Computed values

r2SCAN+rVV10 run on Sn4Ni3IrSr2 in P-4m2, #115 finished: density of states within about 0.4 eV of the Fermi energy = 0.572 states/eV per atom
PBEsol run on Ta3Pt in Pm-3n, neutral Ta vacancy, 32-atom cell finished: density of states within about 0.4 eV of the Fermi energy = 0.843 states/eV per atom